Computed values

monoclinic ordered Si1.5Ge0.5C [C2], (100) surface, 5.0 Å thick layer by SevenNet-0 (machine-learned potential) → surface energy σ 1.0 J/m2
Ga5P3As2 [I-4m2], (100) surface, 4.0 Å film by DFT-PBE → surface energy σ 0.5 J/m2